Computed values

Task: estimate the rSCAN result for SiTe (F-43m) (remark: doubtful: it includes the strain energy of another functional's geometry).
Answer: energy difference ΔE with respect to the Cmc21 phase 690.7 meV atom⁻¹